Calculated properties

Compound & System & Method & Remark & Forward barrier E$_a$,fwd, referenced to the adsorbed reactant [eV] \\
\hline
cyclo[C(CHC)CHCHCHCH](ads) → CHCHCHC(CH)CHC(ads) on Ru(0001) & - & optB88-vdW//rev-vdW-DF2 & the same calculation in rev-vdW-DF2 missed its lab check & 1.01 \\
BCl* → B* + Cl* on Mo(111) & - & RPBE//rev-vdW-DF2 & the saddle has no imaginary mode on a rigid slab; the saddle is mainly another motion than the bond's breaking & 0.05 \\
reaction Rh(cod)(Cp)* → Rh(cyclo[CCHCHCHCH])(cod)* + H* on Rh(111) precovered with 5.7 NH per nm² & 1.57 nm² cell, cod: 1,5-cyclooctadiene & rev-vdW-DF2 & this method missed its lab check on clean surfaces' barriers & 0.87 \\
the reaction W(C2H4)Cl4* → WCl4* + C2H4* on W(110) & - & optB88-vdW//rev-vdW-DF2 & the same calculation in rev-vdW-DF2 missed its lab check & 0.58 \\